Crystal  Space group  Case  Method  Remark  Result  experiment
SrCa3Sn2O8  Amm2, orthorhombic  -  rigid-ion Morse (force field)  -  atomic volume 14.0 Å3/atom  -
YHOSe  P2_1/m, monoclinic  (100) surface plane, film thickness 20.6 Å  HSE06 hybrid DFT  -  ionization energy 5.69 eV  -
ZrPtPdIn  F-43m, cubic  (110) surface plane, film thickness 6.9 Å  mBEEF  doubtful: it includes the strain energy of another functional's geometry  specific surface energy 1.29 J/m²  -
KTlSe3  Cmc2_1, orthorhombic  -  r2SCAN meta-GGA  -  hole effective mass mh* harmonically averaged over directions 0.929 m0  -
C15 LaCo2  Fd-3m  -  DFT (PBEsol)  -  enthalpy of formation -0.06 eV/atom  -
LaIrGe  P2_13, cubic  (001) surface plane, film thickness 9.7 Å  r2SCAN meta-GGA  -  electron work function 3.45 eV  -
KLiPdCl6  P312  (11-20) surface, 9.4 Å film  HISS  doubtful: it includes the strain energy of another functional's geometry  specific surface energy 0.43 J/m²  -
GaAlN2  P4/nmm  -  r2SCAN+D3(BJ)-ATM  -  computed widest DOS gap near the Fermi level EF 2.743 eV; computed occupied-unoccupied gap 2.743 eV  -
Ti4CO  I4_1md, tetragonal  -  HSE06 hybrid DFT  -  average DOS within approximately ±0.4 eV of the Fermi level 0.343 states/eV per atom  -
Ba3Au4Cu2  C2/m, monoclinic  Fe_{Cu} defect, 1-in-6 replacement  DFT (PBEsol)  -  average DOS within approximately ±0.4 eV of the Fermi level 0.523 states/eV per atom; spin polarization ratio near the Fermi energy -25.05 %; total magnetization of the cell 2.299 μB; maximum site-projected spin moment 2.780 μB  -
wurtzite-stannite MgCu2SiS4  -  Hf_{Cu} defect, 1-in-8 replacement  optB86b-vdW  doubtful: it includes the strain energy of another functional's geometry  substitution energy 1.39 eV  -
RhCo3Pt2  P-3m1, trigonal  -  DFT (PBEsol)  -  net magnetization 1.14 Bohr magnetons per atom  -
CrF5  Pbcm  Cl substituting for F (site 3 of 4), 1 in 20  r2SCAN+rVV10  -  lattice parameter a 8.519 Å; b 7.024 Å; length of lattice vector c 5.518 Å; mean dopant–nearest-neighbour distance 2.117 Å; lattice volume change on a per-atom basis 6.980 %  -
CaZn2Al2  Cmme, orthorhombic  Ge_{Al} defect (5-fold site), 1-in-12 replacement  DFT-LDA  doubtful: it includes the strain energy of another functional's geometry  substitution energy -0.48 eV  -
Y3Pd2Sn3  P-62m  -  DFT (PBEsol)  -  bulk modulus B 82 GPa  -
CrB-type LaGa  -  (100) surface plane, film thickness 8.9 Å  rev-vdW-DF2  -  average DOS within approximately ±0.2 eV of the Fermi level 1.000 states/eV per atom  -
Sn2NiF6  P-3, trigonal  (10-10) surface plane, film thickness 20.3 Å  r2SCAN meta-GGA  -  net magnetization 0.22 Bohr magnetons per atom  -
Rb2PdF6  Fm-3m, cubic  (111) surface plane, film thickness 4.9 Å  r2SCAN+D3(BJ)-ATM  -  ionization energy 7.26 eV  -
Pb7S5Se2  P-1  neutral Se vacancy, 28-atom cell, from the pure elements  HSE06 hybrid DFT  doubtful: it includes the strain energy of another functional's geometry  formation energy E_f 2.41 eV  -
Hf3Zr3Fe8In2  Cm, monoclinic  -  DFT (PBEsol)  -  enthalpy of formation -0.20 eV/atom  -
hexagonal lanthanum(III) oxide  P-3m1, trigonal  -  B3PW91  -  computed widest DOS gap near the Fermi level EF 5.616 eV; computed occupied-unoccupied gap 5.616 eV  band gap 5.8 eV (hexagonal)
Ag2In2Sn  P4/mbm, tetragonal  (100) surface plane, film thickness 4.1 Å  DFT (PBEsol)  -  specific surface energy 0.73 J/m²  -
Ir4SbAs3Te4  P1, triclinic  -  LAK  doubtful: it includes the strain energy of another functional's geometry  mixing energy relative to IrAsTe and IrSbTe in the Pca21 structure 19.70 meV atom⁻¹  -
TaIrSi  Pnma, orthorhombic  Pb_{Ir} defect, 1-in-8 replacement  vdW-DF3-opt1  -  average DOS within approximately ±0.4 eV of the Fermi level 0.448 states/eV per atom  -